First-principles data

According to GLLB-SC, In2Ga2P3As in No. 25 has an electron effective mass m* of 0.09 m_0.
At the DFT (PBE) level, HfSiO4 in I41/amd shows a hole effective mass (harmonic mean over directions) of 2.376 m_0.
According to revPBE, SiGe in No. 166 (+0.5% uniaxial strain along [0001]) has a hole effective mass (harmonic mean over directions) of 0.155 m_0.
According to DFT (PBEsol), FeNiB in No. 8 (remark: doubtful: it includes the strain energy of another functional's geometry) has a formation energy per atom of -0.30 eV/atom.